DFT results

When CrMo3 (Fm-3m) (at 5 GPa) is calculated with r²SCAN, the bulk elastic modulus is 289 GPa.
We ran r²SCAN on Au3Ag4 (Immm) and found that its mean density of states in a window of roughly ±0.2 eV centred on EF is 0.252 states/eV per atom.
We ran r2SCAN+rVV10 on Mo2O2ICl7 (P1) ((100) in-plane biaxial strain of +1.5%) and found that its unit-cell edge length a is 6.268 angstrom, its b is 6.594 angstrom, its cell parameter along the c axis is 8.054 angstrom, its crystallographic density Dx is 3.350 g/cc, its mean NN distance is 2.129 angstrom and its shortest O–X distance (X in the first shell) is 1.696 angstrom.
When Hf4TiN4 (I4/m) is calculated with BEEF-vdW, the theoretical energy gap is 0.00 eV.
We ran HSE06 on NbTaGe (I4/mmm) and found that its mean density of states in a window of roughly ±0.2 eV centred on EF is 0.424 states/eV per atom, its Hill-averaged shear modulus GH is 62.20 GPa, its VRH Young's modulus is 168.2 GPa, its elastic stiffness constant C11 is 222.4 GPa, its elastic stiffness constant C12 is 191.7 GPa and its elastic stiffness constant C13 is 126.3 GPa.
We ran OFR2 on NiMn2TiO6 (R3) and found that its largest single-site spin moment (m_max) is 4.043 Bohr magnetons.
When MgAu2SnS4 (P-42m) is calculated with SevenNet-l3i5 (machine-learned potential), the E_f is -0.34 eV/atom.
We ran HSE06 on Ag2Zn3Al3 (R32) and found that its softest optical mode frequency at q = 0 (negative if unstable) is 59.50 1/cm.
When bcc elemental iron (under biaxial strain of +3% in the (110) plane, other dimensions fixed) is calculated with PBEsol+SOC, the mean density of states in a window of roughly ±0.2 eV centred on EF is 0.963 states/eV per atom, the largest single-site spin moment (m_max) is 2.210 Bohr magnetons and the largest magnitude of the atomic orbital moment μL is 0.049 Bohr magnetons. Experiment gives unstrained Fe (bcc, Im-3m) an ordered moment of 2.22 μB (for Fe, polarised neutron diffraction).
When columbite-type stannic oxide (under biaxial strain of -4.5% in the (100) plane, other dimensions fixed) is calculated with r²SCAN, the hole effective mass (harmonic mean over directions) is 1.565 m₀, the median of the optical transition energies is 10.90 eV, the E_strained − E_unstrained is 72.70 meV atom⁻¹ and the ⟨σ∥⟩ (tension positive) is -22.67 GPa.
When BaNbN2O8 (P-3m1) is calculated with PBEsol, the mean atomic volume is 13.0 Å³/atom.
When CuPdAu7 (P312) is calculated with PBEsol, the mean density of states in a window of roughly ±0.4 eV centred on EF is 0.327 states/eV per atom.